Task: estimate the HSE06 hybrid DFT result for the V<sub>Ga</sub><sup>0</sup> defect in La<sub>3</sub>Zn<sub>2</sub>Ga in Cmmm (24-atom cell, μ<sub>i</sub> = μ<sub>i</sub>(pure element)) (remark: doubtful: it includes the strain energy of another functional's geometry).
Answer: formation enthalpy 1.55 eV

Q: What does HSE06 hybrid DFT give for a (001) surface slab of Au<sub>3</sub>Ag<sub>4</sub> (~12 Å thick, outermost Ag replaced by Cd)?
A: The electronic DOS in a window of about ±0.2 eV centered on the Fermi energy is 0.265 states/eV per atom.

Q: What does DFT (PBEsol) give for SrPb<sub>2</sub>V<sub>2</sub>O<sub>8</sub> in R-3m?
A: The electron effective mass m* is 1.05 m_0.

Q: What does DFT (PBEsol) give for the B<sub>i</sub><sup>0</sup> defect in Ta<sub>2</sub>CrPd<sub>9</sub> in P4/mmm (24-site supercell)?
A: The electronic DOS in a window of about ±0.4 eV centered on the Fermi energy is 0.704 states/eV per atom, the spin polarization near E<sub>F</sub> is 10.27 % and the total magnetization of the cell is 8.339 μB.

Q: What does r2SCAN+D3(BJ) give for the Ti<sub>Pt</sub><sup>0</sup> defect in TiPt<sub>2</sub>S<sub>2</sub>Se<sub>4</sub> in P-3m1 (36-site supercell) (remark: doubtful: the average over energy may be far from the value at the Fermi level itself, and can even change the other way)?
A: The electronic DOS in a window of about ±0.4 eV centered on the Fermi energy is 0.332 states/eV per atom.

Task: estimate the r2SCAN meta-GGA result for the V<sub>Mg</sub><sup>0</sup> defect in Sr<sub>2</sub>MgCu<sub>3</sub>As<sub>4</sub> in P-4m2 (40-site supercell).
Answer: electronic DOS in a window of about ±0.4 eV centered on the Fermi energy 0.274 states/eV per atom

Task: estimate the r2SCAN meta-GGA result for Ag substituting for Zn in MgHgZn2Se4 in I-42m (1 in 8).
Answer: substitution energy 2.14 eV

Q: What does DFT (PBEsol) give for BiSb<sub>3</sub>Se<sub>6</sub> in P2<sub>1</sub>/m (remark: without LO-TO splitting)?
A: The top zone-centre optical mode is 201 1/cm.

Q: What does r2SCAN+rVV10 give for Nb6FeAs2 in P-62m?
A: The volume per atom is 16.4 Å^3/atom.

Task: estimate the SCAN+rVV10 result for the (100) facet of ordered Cd<sub>0.2</sub>Hg<sub>0.8</sub>Se<sub>0.8</sub>Te<sub>0.2</sub> in I-4m2 (slab thickness = 6.6 Å) (remark: doubtful: it includes the strain energy of another functional's geometry).
Answer: specific surface energy 0.31 J/m^2

Q: What does r2SCAN meta-GGA give for the (001) facet of Mg<sub>2</sub>CuAs<sub>2</sub>O<sub>8</sub> in P-1 (slab thickness = 6.2 Å)?
A: The maximum site-projected spin moment is 0.687 μB.

Q: What does HSE06 hybrid DFT give for a (10-10) surface slab of Hf<sub>2</sub>AlB<sub>6</sub> (approximately 9 Å in thickness, {11-20}-oriented with respect to the parent hexagonal axes)?
A: The electronic DOS in a window of about ±0.2 eV centered on the Fermi energy is 0.290 states/eV per atom.

Task: estimate the DD-RSH-CAM result for CaMg3Mo4O16 in C2.
Answer: calculated VBM–CBM gap 5.06 eV

Task: estimate the PBEsol+D3(BJ) result for the (100) facet of Cs<sub>2</sub>CaCl<sub>2</sub>I<sub>2</sub> in I4/mmm (slab thickness = 8.1 Å).
Answer: calculated E<sub>g</sub> (direct) 3.937 eV

Q: What does DFT (PBEsol) give for Sc3Se in I-4?
A: The calculated VBM–CBM gap is 0.00 eV.

Q: What does DFT (PBEsol) give for ordered Ta<sub>0.5</sub>Nb<sub>0.5</sub>C in I4<sub>1</sub>/amd (remark: without LO-TO splitting)?
A: The top zone-centre optical mode is 625 1/cm.